[r2SCAN ΔSCF on r2SCAN+rVV10 geometries] dried amorphous SiO2, with strained, exposed Si and 1.4 free OH per nm², O atom (bonded to C and Si, and to Si of the surface) of intact adsorbed SiPh(OMe)3, coverage 0.69 per nm² (remark: its lab check passed, but had no case like this; one small patch, and a learned potential made the glass; the surface is metastable, as it has a lower form; at best metastable, as a reacted form is lower): O 1s binding energy (referenced to the vacuum level of the adsorbate-free surface, calibrated to one measured line) = 540.00 eV, O 1s core-level shift with respect to the substrate line = 1.83 eV, ΔBE_initial(O 1s) vs. substrate peak = 2.17 eV, relaxation contribution to the O 1s chemical shift with respect to the substrate peak = -0.34 eV
[HSE06 ΔSCF on r2SCAN+rVV10 geometries] hydroxylated m-HfO2(-111) slab with 2.3 singly coordinated and 2.3 bridge-bonded OH groups per nm² of surface, O atom (in C6H15O3Ti; bonded to H and Ti, and to Hf of the surface) of the adsorbed product of the step O-Ti(OiPr)3* + H2O → O-Ti(OH)(OiPr)2* + iPrOH (earlier: Ti(OiPr)4 binds at O-H and loses OiPr as iPrOH), adsorbed at a surface density of 0.76 × 10¹⁴ per cm² (remark: its lab check passed, but had no case like this; the product may have lower forms): O 1s binding energy (referenced to the vacuum level of the adsorbate-free surface, calibrated to one measured line) = 537.26 eV, O 1s core-level shift with respect to the substrate line = 2.07 eV